Relaxed structures from a DFT study of these cases:
- an O vacancy with 2 N in place of 2 O beside it near the interface of orthorhombic Hf0.5Zr0.5O2(100) on amorphous SiO2
- an O vacancy near the interface of orthorhombic Hf0.5Zr0.5O2(100) on amorphous SiO2

They can include metastable forms and reference structures, such as a clean host or a free molecule. Learned potentials proposed many of the starting structures, and made any amorphous part.

A periodic cell (Hf25N2O171Si37Zr25, charge +6), relaxed in HSE06:
260
Lattice="11.3069 0 0 0.0483 11.343 0 0 0 25.8547" pbc="T T T"
O 11.171 10.25 0.015
O 6.726 1.038 0.133
O 2.847 5.973 0.156
O 4.932 7.624 0.225
O 7.236 8.821 0.234
O 9.291 1.862 0.261
O 0.28 6.731 0.302
O 4.874 4.088 0.374
O 2.429 10.886 0.355
Hf 1.057 4.907 0.792
Zr 2.422 1.798 0.877
Zr 9.089 4.085 0.874
Hf 3.525 9.231 0.96
Zr 11.251 8.569 1.128
Zr 4.627 5.796 1.231
Zr 6.795 10.664 1.22
Hf 5.914 2.741 1.301
Hf 10.452 0.574 1.377
Hf 8.198 7.38 1.357
O 8.762 10.718 1.735
O 4.228 1.602 1.779
O 10.884 3.719 1.806
O 6.55 6.196 1.864
O 1.818 8.443 1.852
O 0.899 1.091 2.437
O 7.667 3.327 2.396
O 2.007 3.405 2.395
O 5.317 10.11 2.416
O 9.873 7.925 2.516
O 8.854 5.6 2.58
O 6.477 1.026 2.712
O 3.231 5.604 2.651
O 4.114 7.96 2.686
O 11.018 10.209 2.659
O 0.687 6.157 2.945
O 5.277 4.019 2.986
O 7.454 8.661 2.97
O 9.777 1.621 3.079
O 2.993 10.77 3.06
Zr 0.239 2.845 3.522
Zr 2.352 7.312 3.527
Zr 4.578 0.513 3.556
Zr 7.022 5.108 3.575
Zr 9.22 9.701 3.632
Hf 7.938 1.816 3.941
Hf 3.398 4.067 3.933
Hf 10.271 6.301 3.945
Hf 5.609 8.605 3.937
Hf 1.233 10.882 3.931
O 3.478 1.984 4.479
O 10.328 4.245 4.519
O 5.837 6.541 4.511
O 1.266 8.804 4.522
O 8.082 11.117 4.52
O 0.502 1.289 5.018
O 7.293 3.563 5.042
O 9.552 8.095 5.006
O 2.741 5.818 5.094
O 5.037 10.36 5.054
O 1.644 3.566 5.201
O 8.436 5.832 5.238
O 10.669 10.39 5.234
O 6.156 1.317 5.31
O 3.987 8.084 5.39
O 9.155 2.045 5.743
O 4.678 4.268 5.683
O 0.152 6.548 5.708
O 6.963 8.865 5.689
O 2.44 11.092 5.756
Zr 2.282 1.804 6.197
Zr 9.106 4.082 6.205
Zr 4.573 6.289 6.191
Zr 11.331 8.643 6.169
Zr 6.84 10.911 6.201
Hf 10.36 0.645 6.518
Hf 8.098 7.444 6.507
Hf 5.888 2.906 6.576
Hf 1.337 5.149 6.556
Hf 3.637 9.704 6.617
O 4.114 1.851 7.216
O 10.895 4.055 7.207
O 6.354 6.373 7.229
O 1.856 8.624 7.189
O 8.656 10.906 7.167
O 0.776 1.183 7.603
O 9.816 8.006 7.582
O 7.605 3.514 7.732
O 3.088 5.713 7.678
O 5.404 10.299 7.706
O 11.037 10.226 7.794
O 6.516 1.24 7.948
O 1.947 3.426 7.896
O 8.73 5.736 7.886
O 4.17 8.114 8.147
O 0.677 6.335 8.345
O 9.745 1.825 8.427
O 5.25 4.075 8.395
O 7.492 8.64 8.387
O 3.05 10.914 8.389
Zr 4.715 0.739 8.83
Zr 2.328 7.477 8.785
Zr 9.206 9.81 8.776
Zr 0.128 2.937 8.869
Zr 6.933 5.275 8.87
Hf 10.132 6.471 9.133
Hf 1.178 10.932 9.072
Hf 3.416 4.064 9.188
Hf 7.912 2.009 9.286
Hf 5.744 8.776 9.271
O 5.75 6.728 9.923
O 1.308 8.863 9.89
O 3.521 2.015 9.958
O 10.444 4.514 9.976
O 8.244 11.334 9.976
O 0.599 1.3 10.128
O 9.673 8.219 10.107
O 2.699 5.853 10.244
O 10.659 10.486 10.293
O 5.046 10.553 10.334
O 7.33 3.798 10.442
O 8.357 6.077 10.51
O 6.21 1.541 10.61
O 1.607 3.58 10.562
O 4.611 4.297 11.003
O 9.216 2.323 11.112
O 3.85 8.249 11.111
O 6.924 9.049 11.091
O 2.194 11.006 11.065
O 0.113 6.719 11.189
Zr 11.157 8.759 11.304
Zr 2.183 1.69 11.445
Zr 4.408 6.301 11.366
Zr 9.07 4.373 11.522
Hf 10.079 0.575 11.618
Hf 1.236 5.223 11.671
Zr 6.938 11.117 11.655
Hf 3.777 10.084 11.796
Hf 6.009 3.105 12.053
Hf 7.773 7.501 12.057
O 0.29 1.601 12.616
O 5.952 6.182 12.626
O 8.591 11.258 12.64
O 10.976 4.207 12.727
O 9.421 8.446 12.673
O 3.567 0.799 12.851
O 2.608 6.149 12.948
O 10.989 10.296 12.878
O 6.198 1.328 13.086
O 8.713 5.865 13.058
O 5.333 10.412 13.108
O 1.971 3.341 13.235
O 7.662 3.727 13.255
Si 0.354 2.945 13.487
O 4.56 3.342 13.46
Si 4.941 0.563 13.761
O 6.918 8.015 13.861
Si 10.104 9.321 13.854
N 2.883 9.662 14.119
Si 5.941 6.801 14.187
Si 8.033 4.994 14.273
O 11.34 8.359 14.346
Si 3.254 3.431 14.355
Si 2.95 6.288 14.574
O 4.389 7.068 14.62
O 11.247 2.678 14.96
O 6.699 5.61 14.979
O 3.1 4.813 15.14
O 9.137 9.508 15.126
N 3.003 9.847 15.185
O 4.853 0.682 15.363
O 2.932 2.271 15.412
O 9.154 5.021 15.441
O 1.739 6.901 15.455
Si 0.509 7.867 15.799
O 0.399 0.178 16.006
Si 11.167 1.697 16.253
Si 4.182 1.821 16.369
O 5.114 3.152 16.47
O 10.23 7.386 16.455
O 9.598 1.56 16.564
O 1.034 9.039 16.744
Si 9.124 8.979 16.66
Si 9.721 5.712 16.793
O 7.583 3.088 17.197
O 11.066 4.965 17.201
Si 0.333 10.435 17.224
O 7.709 8.733 17.337
O 0.649 2.497 17.401
O 10.1 9.924 17.477
Si 6.121 3.57 17.689
O 3.745 1.363 17.84
Si 8.746 2.165 17.807
O 8.722 5.819 17.995
O 6.23 5.142 18.079
Si 11.228 3.681 18.234
O 0.873 11.176 18.519
O 8.113 0.954 18.626
O 9.766 3.115 18.647
Si 7.023 8.771 18.908
O 5.645 2.712 18.956
Si 7.431 5.775 19
O 5.422 8.917 19.139
Si 4.337 1.827 19.318
O 7.332 7.303 19.449
O 0.777 4.14 19.469
O 1.251 6.778 19.675
O 7.793 9.935 19.68
Si 8.441 0.028 19.912
O 0.468 9.237 20.046
Si 0.29 10.825 20.016
O 4.789 0.516 20.104
O 10.06 11.202 20.058
O 3.367 2.656 20.317
O 7.592 4.918 20.343
O 3.03 8.665 20.335
Si 1.218 5.34 20.435
Si 1.515 8.132 20.544
Si 4.629 8.704 20.58
O 2.704 5.083 20.961
O 0.995 0.317 21.132
O 5.162 4.317 21.131
O 7.942 0.778 21.215
O 5.109 7.366 21.345
Si 3.654 3.87 21.391
Si 6.665 4.546 21.636
O 5.049 9.869 21.62
Si 4.716 0.102 21.677
O 0.208 5.426 21.693
O 1.089 7.855 22.08
O 7.253 3.176 22.226
O 3.284 0.366 22.313
Si 7.246 1.58 22.398
Si 1.72 0.578 22.533
O 5.761 0.97 22.547
O 6.56 5.732 22.742
Si 0.445 6.559 22.825
Si 5.472 6.933 22.86
O 3.456 3.579 22.979
O 1.43 2.064 23.105
O 4.124 6.562 23.677
O 10.383 6.746 23.653
O 6.154 8.147 23.724
O 1.256 10.861 23.657
O 8.105 1.326 23.755
O 1.594 6.15 23.876
Si 2.549 2.786 24.056
Si 2.836 6.874 24.626
O 3.324 1.688 24.948
O 2.667 8.409 25.123
Si 7.925 1.859 25.233
Si 10.147 6.417 25.225
Si 5.867 8.633 25.211
Si 1.129 11.066 25.227
O 1.876 3.53 25.405
O 10.636 4.75 25.449
O 7.429 3.361 25.605
O 5.191 10.057 25.617
O 0.587 1.19 25.762
O 8.614 5.872 25.814
O 9.648 7.962 25.822

A periodic cell (Hf25N2O171Si37Zr25, charge +5, net moment 1 μB), relaxed in HSE06:
260
Lattice="11.3069 0 0 0.0483 11.343 0 0 0 25.8547" pbc="T T T"
O 9.648 7.966 0.001
O 2.83 5.99 0.129
O 11.161 10.255 0.054
O 6.712 1.053 0.151
O 4.914 7.651 0.23
O 9.279 1.852 0.256
O 0.287 6.742 0.307
O 7.23 8.826 0.273
O 4.865 4.1 0.398
O 2.419 10.906 0.369
Hf 1.058 4.926 0.839
Zr 2.416 1.805 0.901
Zr 9.092 4.085 0.887
Hf 3.525 9.265 0.997
Zr 4.615 5.826 1.22
Zr 11.265 8.569 1.153
Zr 6.804 10.684 1.234
Hf 5.91 2.755 1.321
Hf 10.444 0.58 1.398
Hf 8.204 7.378 1.382
O 4.234 1.597 1.788
O 10.887 3.708 1.821
O 8.764 10.717 1.761
O 6.545 6.192 1.868
O 1.825 8.451 1.891
O 7.677 3.325 2.408
O 2.012 3.405 2.423
O 5.337 10.102 2.429
O 0.907 1.085 2.454
O 9.892 7.919 2.545
O 3.236 5.599 2.648
O 8.862 5.602 2.593
O 6.484 1.024 2.727
O 4.132 7.952 2.683
O 11.021 10.21 2.684
O 5.292 4 3.015
O 0.703 6.15 2.955
O 7.48 8.639 3.004
O 9.784 1.622 3.092
O 3.008 10.754 3.051
Zr 0.253 2.841 3.543
Zr 4.591 0.509 3.569
Zr 7.029 5.108 3.59
Zr 2.385 7.314 3.556
Zr 9.24 9.689 3.662
Hf 5.629 8.592 3.943
Hf 1.246 10.877 3.944
Hf 7.948 1.814 3.959
Hf 3.419 4.07 3.953
Hf 10.288 6.296 3.966
O 3.495 1.983 4.48
O 10.346 4.242 4.522
O 5.837 6.534 4.509
O 1.281 8.796 4.545
O 8.105 11.108 4.539
O 0.516 1.283 5.027
O 7.314 3.561 5.048
O 9.579 8.092 5.049
O 2.762 5.814 5.109
O 5.064 10.349 5.053
O 1.667 3.561 5.216
O 8.461 5.829 5.24
O 6.18 1.305 5.319
O 3.976 8.077 5.345
O 10.698 10.378 5.261
O 9.174 2.032 5.75
O 4.694 4.27 5.703
O 0.174 6.539 5.731
O 6.976 8.839 5.711
O 2.467 11.087 5.742
Zr 2.302 1.8 6.205
Zr 9.132 4.08 6.218
Zr 4.597 6.311 6.22
Zr 0.058 8.633 6.204
Zr 6.868 10.895 6.218
Hf 10.37 0.634 6.542
Hf 8.135 7.431 6.54
Hf 5.907 2.904 6.58
Hf 1.367 5.142 6.58
Hf 3.663 9.691 6.598
O 4.139 1.821 7.201
O 10.939 4.023 7.19
O 6.421 6.301 7.184
O 1.889 8.62 7.213
O 8.676 10.865 7.196
O 0.809 1.157 7.599
O 7.648 3.477 7.72
O 3.126 5.687 7.689
O 9.87 7.987 7.653
O 5.429 10.267 7.694
O 11.041 10.214 7.829
O 6.543 1.214 7.948
O 1.983 3.408 7.911
O 8.803 5.714 7.879
O 4.242 8.039 8.018
O 9.78 1.793 8.42
O 5.291 4.027 8.396
O 0.738 6.326 8.375
O 7.535 8.589 8.4
O 3.085 10.884 8.372
Zr 4.748 0.717 8.821
Zr 2.409 7.469 8.815
Zr 9.226 9.775 8.828
Zr 0.153 2.929 8.876
Zr 7.001 5.223 8.857
Hf 1.207 10.922 9.064
Hf 3.46 4.056 9.194
Hf 10.187 6.469 9.171
Hf 7.951 1.953 9.295
Hf 5.752 8.732 9.256
O 5.787 6.661 9.802
O 10.451 4.478 9.921
O 1.344 8.848 9.892
O 3.586 2.019 9.953
O 8.249 11.28 9.965
O 0.626 1.3 10.122
O 2.775 5.837 10.249
O 9.667 8.192 10.262
O 5.127 10.538 10.292
O 7.375 3.733 10.415
O 10.714 10.457 10.365
O 8.413 6.023 10.472
O 6.261 1.491 10.63
O 1.666 3.586 10.579
O 3.968 8.236 10.809
O 4.693 4.301 11.016
O 2.259 11.036 10.958
O 9.277 2.263 11.113
O 6.976 8.991 11.081
O 0.212 6.7 11.2
Zr 4.538 6.299 11.322
Zr 2.224 1.683 11.425
Zr 11.273 8.761 11.402
Zr 9.11 4.312 11.496
Hf 10.143 0.544 11.693
Hf 1.362 5.23 11.717
Hf 3.781 10.029 11.696
Zr 6.944 11.045 11.666
Hf 8.046 7.52 11.982
Hf 6.033 3.022 12.064
O 6.148 6.324 12.483
O 0.391 1.608 12.622
O 11.02 4.2 12.64
O 8.602 11.23 12.616
O 3.517 0.728 12.828
O 9.705 8.283 12.833
O 2.789 6.204 12.922
O 8.778 5.769 13.014
N 2.143 9.145 13.044
O 11.004 10.289 12.99
O 6.127 1.217 13.107
O 5.239 10.3 13.101
O 7.66 3.658 13.211
O 1.986 3.473 13.279
O 4.565 3.298 13.436
Si 0.388 2.979 13.466
Si 4.854 0.451 13.772
O 7.201 8.061 13.793
Si 10.167 9.302 14.024
Si 6.168 6.897 14.056
Si 8.063 4.921 14.236
N 2.393 9.39 14.153
Si 3.3 3.494 14.374
Si 3.238 6.383 14.522
O 4.631 7.203 14.459
O 0.043 8.463 14.787
O 11.148 2.709 14.886
O 6.729 5.617 14.856
O 3.295 4.913 15.119
O 9.063 9.627 15.121
O 4.688 0.595 15.365
O 2.885 2.343 15.406
O 9.08 4.843 15.46
O 2.225 7.198 15.468
Si 1.431 8.57 15.54
O 0.33 0.274 16.006
Si 11.093 1.792 16.229
Si 4.077 1.768 16.376
O 9.417 7.337 16.435
O 9.531 1.64 16.543
O 5.078 3.04 16.493
Si 9.013 8.913 16.621
Si 9.473 5.748 16.791
O 1.461 9.444 16.847
O 10.9 5.127 17.23
Si 0.284 10.544 17.248
O 0.589 2.677 17.299
O 7.574 9.086 17.341
O 7.487 2.969 17.352
O 10.213 9.708 17.379
O 3.587 1.342 17.845
Si 6.023 3.472 17.761
Si 8.746 2.131 17.873
O 8.538 5.484 18.038
O 6.035 5.046 18.139
Si 11.136 3.813 18.187
O 0.467 0.093 18.552
O 8.291 0.82 18.662
O 9.765 3.095 18.686
Si 6.938 8.85 18.859
O 5.512 2.61 19.012
Si 7.269 5.739 18.982
O 7.232 7.316 19.205
O 5.342 8.98 19.167
Si 4.17 1.779 19.342
O 0.729 4.219 19.422
O 1.254 6.83 19.676
O 7.675 9.9 19.824
O 0.63 9.344 19.875
Si 8.455 11.292 20.014
O 4.574 0.451 20.125
Si 0.203 10.872 20.056
O 3.246 2.645 20.357
O 7.445 5.028 20.408
Si 1.173 5.387 20.412
O 9.966 10.961 20.388
Si 1.503 8.183 20.534
O 3.045 8.639 20.48
Si 4.642 8.734 20.633
O 2.646 5.098 20.966
O 0.956 0.364 21.147
O 7.845 0.852 21.193
O 5.082 4.287 21.176
Si 3.565 3.871 21.408
O 5.196 7.397 21.357
Si 4.633 0.107 21.714
Si 6.571 4.571 21.689
O 0.164 5.488 21.674
O 5.047 9.889 21.698
O 0.905 7.968 22.029
O 7.212 3.218 22.266
O 3.22 0.344 22.402
Si 7.171 1.623 22.399
O 5.672 1.042 22.522
Si 1.655 0.587 22.564
O 6.47 5.71 22.841
Si 0.374 6.636 22.795
Si 5.461 6.974 22.892
O 3.367 3.612 23.004
O 1.369 2.067 23.155
O 4.078 6.67 23.669
O 10.332 6.755 23.668
O 1.179 10.864 23.68
O 8.035 1.331 23.753
O 1.558 6.273 23.826
O 6.176 8.166 23.758
Si 2.496 2.798 24.086
Si 2.792 6.937 24.628
O 3.3 1.71 24.965
Si 7.906 1.869 25.235
Si 10.143 6.423 25.243
O 2.627 8.457 25.173
Si 5.868 8.655 25.236
Si 1.109 11.073 25.251
O 1.849 3.541 25.445
O 10.641 4.764 25.478
O 7.425 3.372 25.622
O 5.195 10.081 25.637
O 0.573 1.199 25.788
O 8.612 5.874 25.833

A periodic cell (Hf25N2O171Si37Zr25, charge +4), relaxed in HSE06:
260
Lattice="11.3069 0 0 0.0483 11.343 0 0 0 25.8547" pbc="T T T"
O 9.648 7.963 0.014
O 11.166 10.243 0.049
O 2.841 5.979 0.149
O 6.712 1.047 0.167
O 4.919 7.636 0.242
O 9.278 1.857 0.28
O 0.291 6.741 0.326
O 7.23 8.822 0.278
O 4.863 4.095 0.409
O 2.418 10.895 0.38
Zr 2.406 1.797 0.921
Zr 9.089 4.088 0.913
Hf 1.059 4.924 0.865
Hf 3.522 9.255 1.017
Zr 11.259 8.569 1.171
Hf 5.901 2.75 1.342
Zr 4.616 5.814 1.252
Zr 6.797 10.675 1.254
Hf 10.441 0.573 1.409
Hf 8.199 7.374 1.395
O 4.224 1.591 1.801
O 10.884 3.702 1.834
O 8.758 10.713 1.766
O 6.549 6.184 1.879
O 1.821 8.442 1.896
O 7.668 3.315 2.425
O 2.002 3.391 2.435
O 5.322 10.09 2.438
O 0.899 1.076 2.459
O 8.857 5.593 2.6
O 9.882 7.914 2.559
O 6.47 1.013 2.742
O 3.214 5.585 2.657
O 4.123 7.935 2.691
O 11.011 10.206 2.689
O 5.279 4.006 3.017
O 0.69 6.142 2.963
O 7.467 8.639 3.007
O 9.774 1.611 3.102
O 2.997 10.745 3.058
Zr 4.58 0.497 3.59
Zr 0.239 2.83 3.566
Zr 7.025 5.099 3.614
Zr 2.375 7.305 3.575
Zr 9.23 9.683 3.681
Hf 7.937 1.801 3.981
Hf 3.406 4.061 3.972
Hf 10.277 6.29 3.985
Hf 5.618 8.581 3.961
Hf 1.235 10.867 3.959
O 3.491 1.973 4.493
O 10.331 4.234 4.529
O 5.822 6.523 4.51
O 1.256 8.787 4.541
O 8.088 11.095 4.551
O 0.503 1.27 5.033
O 7.295 3.548 5.059
O 2.745 5.802 5.112
O 9.558 8.086 5.061
O 5.047 10.337 5.068
O 1.657 3.544 5.224
O 8.448 5.822 5.247
O 6.169 1.288 5.337
O 3.962 8.063 5.348
O 10.685 10.369 5.267
O 4.679 4.257 5.71
O 0.16 6.531 5.733
O 6.955 8.828 5.717
O 2.455 11.075 5.744
O 9.161 2.022 5.755
Zr 2.295 1.784 6.231
Zr 9.11 4.071 6.237
Zr 4.579 6.3 6.24
Zr 0.04 8.625 6.223
Zr 6.845 10.882 6.25
Hf 10.351 0.621 6.56
Hf 5.877 2.881 6.609
Hf 1.347 5.128 6.592
Hf 8.111 7.425 6.564
Hf 3.644 9.677 6.619
O 4.119 1.805 7.23
O 10.921 4.005 7.187
O 6.409 6.281 7.176
O 1.88 8.59 7.188
O 8.655 10.854 7.203
O 0.791 1.146 7.602
O 7.628 3.457 7.725
O 3.11 5.669 7.68
O 9.851 7.976 7.662
O 5.406 10.252 7.723
O 11.015 10.207 7.834
O 1.962 3.396 7.915
O 8.788 5.7 7.882
O 6.508 1.194 7.974
O 4.22 8.025 8.026
O 9.758 1.781 8.421
O 5.274 4.024 8.396
O 0.724 6.306 8.362
O 7.497 8.585 8.411
O 3.054 10.871 8.366
Zr 2.393 7.452 8.82
Zr 4.724 0.669 8.89
Zr 0.136 2.911 8.887
Zr 6.986 5.215 8.866
Zr 9.191 9.758 8.855
Hf 1.185 10.907 9.081
Hf 3.447 4.03 9.204
Hf 10.179 6.466 9.183
Hf 7.928 1.934 9.31
Hf 5.699 8.739 9.316
O 5.77 6.644 9.791
O 1.292 8.837 9.818
O 10.434 4.463 9.911
O 3.557 2.007 9.964
O 8.227 11.273 9.971
O 0.6 1.287 10.127
O 2.771 5.819 10.231
O 9.624 8.172 10.272
O 7.351 3.724 10.419
O 10.689 10.441 10.373
O 5.041 10.509 10.366
O 8.4 6.003 10.461
O 6.226 1.483 10.641
O 1.645 3.57 10.579
O 3.982 8.209 10.828
O 4.677 4.28 11.01
O 2.245 11.028 10.968
O 9.25 2.264 11.108
O 0.191 6.679 11.143
O 6.965 8.983 11.079
Zr 4.534 6.285 11.329
Zr 2.2 1.649 11.443
Zr 11.299 8.758 11.415
Zr 9.097 4.305 11.491
Hf 10.086 0.524 11.694
Hf 1.345 5.22 11.694
Zr 6.854 11.03 11.691
Hf 8.079 7.528 11.948
Hf 3.622 9.93 11.902
Hf 6.021 3.032 12.075
O 6.189 6.287 12.444
O 0.348 1.617 12.625
O 11.006 4.209 12.63
O 8.537 11.234 12.612
N 1.888 8.909 12.688
O 9.719 8.303 12.831
O 3.485 0.741 12.878
O 2.803 6.153 12.878
O 8.802 5.779 13.004
O 10.965 10.354 12.984
O 6.097 1.255 13.124
O 5.266 10.326 13.145
O 7.675 3.667 13.217
O 1.964 3.469 13.282
O 4.553 3.34 13.446
Si 0.362 2.987 13.463
N 2.441 9.293 13.718
Si 4.841 0.463 13.793
O 7.215 8.062 13.756
Si 6.196 6.885 14.005
Si 10.18 9.335 14.014
Si 8.09 4.936 14.227
Si 3.276 3.513 14.372
O 4.651 7.179 14.372
Si 3.246 6.383 14.47
O 6.755 5.631 14.847
O 0.083 8.544 14.755
O 11.115 2.767 14.895
O 3.262 4.933 15.12
O 9.092 9.643 15.138
Si 1.579 8.704 15.256
O 4.695 0.635 15.39
O 2.872 2.37 15.419
O 2.257 7.263 15.357
O 9.107 4.871 15.456
O 0.333 0.346 15.957
Si 11.059 1.831 16.222
Si 4.073 1.81 16.38
O 9.49 7.355 16.437
O 5.051 3.104 16.5
O 9.503 1.65 16.559
Si 9.139 8.938 16.636
O 1.679 9.589 16.57
Si 9.502 5.771 16.787
Si 0.466 10.555 17.134
O 0.552 2.673 17.329
O 7.471 3.054 17.31
O 10.906 5.127 17.259
O 10.408 9.697 17.326
O 7.728 9.127 17.416
Si 6.009 3.544 17.75
O 3.602 1.381 17.855
Si 8.692 2.179 17.86
O 8.539 5.526 18.021
O 6.033 5.116 18.148
Si 11.111 3.814 18.214
O 0.816 11.336 18.487
O 8.134 0.909 18.658
O 9.724 3.111 18.698
Si 7.033 8.886 18.903
O 5.518 2.676 19.009
Si 7.289 5.778 18.987
O 5.424 9.008 19.178
Si 4.197 1.811 19.341
O 7.3 7.349 19.265
O 0.704 4.204 19.457
O 1.266 6.817 19.693
O 0.58 9.307 19.949
O 7.75 9.945 19.881
Si 8.447 0.026 19.974
Si 0.306 10.879 19.97
O 4.626 0.48 20.111
O 10.06 11.142 20.105
O 3.264 2.646 20.376
O 7.45 5.03 20.398
Si 1.172 5.378 20.431
O 3.064 8.656 20.416
Si 1.528 8.173 20.545
Si 4.664 8.746 20.612
O 2.646 5.086 20.984
O 1 0.338 21.132
O 7.999 0.871 21.244
O 5.089 4.291 21.205
Si 3.573 3.868 21.433
O 5.186 7.406 21.358
Si 4.667 0.123 21.697
Si 6.587 4.579 21.689
O 0.167 5.487 21.696
O 5.045 9.899 21.686
O 0.998 7.937 22.063
O 7.242 3.23 22.262
O 3.26 0.381 22.394
Si 7.234 1.633 22.403
O 5.74 1.032 22.487
Si 1.685 0.585 22.555
O 6.489 5.729 22.83
Si 0.407 6.624 22.822
Si 5.461 6.98 22.892
O 3.372 3.606 23.026
O 1.377 2.061 23.148
O 4.085 6.653 23.671
O 10.36 6.767 23.686
O 1.216 10.864 23.679
O 8.055 1.35 23.78
O 6.165 8.175 23.762
O 1.573 6.232 23.86
Si 2.49 2.79 24.102
Si 2.807 6.92 24.647
O 3.289 1.697 24.978
O 2.64 8.443 25.177
Si 5.863 8.649 25.25
Si 7.905 1.872 25.264
Si 10.15 6.422 25.26
Si 1.116 11.066 25.253
O 1.842 3.533 25.46
O 10.642 4.764 25.496
O 7.419 3.373 25.644
O 5.191 10.073 25.651
O 0.57 1.188 25.789
O 8.614 5.873 25.84
